Q: What does r2SCAN meta-GGA give for S_Br (15-fold site) in hexagonal Sr7H12Br2 (P-6, hexagonal) (1 out of 6)?
A: The lattice constant a is 10.00 Å, the lattice constant c is 4.013 Å, the mean distance from the doped site to its 15 nearest neighbours is 3.257 Å and the change in volume per atom is -0.623 %.

Task: estimate the r2SCAN meta-GGA result for monoclinic AuO (C2/c, monoclinic).
Answer: lattice constant a 13.03 Å, lattice constant b 3.833 Å, lattice constant c 5.606 Å, density 11.04 g/cm³, mean distance to the nearest neighbour 2.019 Å and β of the conventional cell 113.7 °

Q: What does r2SCAN meta-GGA give for Ag8SiGe3S12 (P1)?
A: The hole mass (harmonic mean over directions) is 1.908 m_e.

Task: estimate the DFT (PBEsol) result for neutral V_Al (site 1 of 3) in tetragonal MoRu4Al3 (P4/mmm, tetragonal) (32-atom supercell, referenced to the pure elements).
Answer: defect formation energy 4.16 eV

Q: What does r2SCAN meta-GGA give for a neutral Nb vacancy (site 7 of 7) in Nb13W3 (Amm2) (32-atom cell)?
A: The mean outward shift of the defect site's first shell of neighbours is -0.100 Å and the largest shift of a host atom is 0.127 Å.

Task: estimate the PET-MAD-S 1.6 (machine-learned potential) result for monoclinic Sr3Cu2Sn4 (C2/m, monoclinic) (remark: without LO-TO splitting).
Answer: top optical phonon 206 cm-1

Task: estimate the r2SCAN meta-GGA result for MnNi5 (Fmmm) (remark: doubtful).
Answer: density of states within about 0.4 eV of the Fermi level 1.017 states/eV per atom, spin polarisation near the Fermi level -66.21 % and largest spin moment on one atom 3.660 μB

Q: What does r2SCAN meta-GGA give for monoclinic GaAl2PAs2 (C2/m, monoclinic)?
A: The density of states within about 0.4 eV of the Fermi level is 0.365 states/eV per atom.

Q: What does r2SCAN meta-GGA give for Si_N (6-fold site) in hexagonal YZn3N3 (P6_3/mmc, hexagonal) (4.17% Si doping) (remark: doubtful: the result may have an error that comes from the set-up or the analysis)?
A: The mean distance from the doped site to its 6 nearest neighbours is 2.481 Å.

Q: What does r2SCAN+D3(BJ) give for a 2D slab of monoclinic Bi2In2Sb2Te9 (Cm, monoclinic) (1 layer thick)?
A: The mean distance to the nearest neighbour is 2.984 Å, the height between the outermost atoms is 7.434 Å, the lattice constant a is 4.288 Å and the lattice constant b is 22.24 Å.

Q: What does DFT (PBEsol) give for the (001) face of monoclinic La3InSn3 (C2/m, monoclinic) (14.7 Å slab)?
A: The work function is 3.07 eV.

Task: estimate the vdW-DF2 result for the (110) face of tetragonal Sr3PbTe4 (P4/mmm, tetragonal) (13.1 Å slab).
Answer: electron affinity 3.23 eV